Calculated properties

When interstitial Pt in PtOF2 in Pca21 is calculated with r2SCAN+rVV10 with HSE06 band edges (remark: further charges may be stable), the spectral width of the emission at T = 300 K (e⁻ capture, initial q = +3) is 0.38 eV. When a random substitutional alloy of CuGa0.733Rh0.267O2 in R-3m, #166 is calculated with DFT-HSE06, the calculated bandgap is 2.70 eV. We ran DFT-r2SCAN on the (0001) surface of Ta2Ba4O9 in P63/m, #176 (top layer a half layer of Ba, then 3 O, from the bulk band edges) and found that its EA is -1.02 eV. We ran r2SCAN+rVV10 with HSE06 band edges on a Se-on-As antisite defect in Ba2AsSe3Br in Pnma, #62 (remark: further charges may be stable) and found that its no. of unpaired e⁻ (charge +1) is 0.00, its no. of unpaired e⁻ (charge 0) is 1, its no. of unpaired e⁻ (charge -1) is 0.00 and its no. of unpaired e⁻ (charge -3) is 0.00. When the (10-11) surface of Sn2BaSb2 in R-3m, #166 (top layer a half layer of Ba, then Sn) is calculated with r2SCAN+rVV10, the change in distance of the outermost Ba atoms from the slab midplane on relaxation is -0.14 Å. We ran r2SCAN with HSE06 band edges on an interstitial H atom in MoLiRbO4 in Cc, #9 and found that its full width at half maximum of the emission band at 300 K for hole capture at charge 0 is 0.76 eV. When F incorporated on the Se sublattice in α-As2Se3 (atomic position 4e: 0.13, 0.62, 0.6) is calculated with DFT-HSE06, the transition level ε(+/0) measured from the VBM is 1.06 eV, the transition level ε(+/0) measured down from the CBM is 1.01 eV, the transition level ε(0/-) measured from the VBM is 1.38 eV and the transition level ε(0/-) measured down from the CBM is 0.69 eV. When a Cu-on-Ge antisite defect in Cu2SrGeS4 in P3221, #154 is calculated with r2SCAN with HSE06 band edges (remark: further charges may be stable), the no. of unpaired e⁻ (charge -2) is 1 and the no. of unpaired e⁻ (charge -3) is 0.00.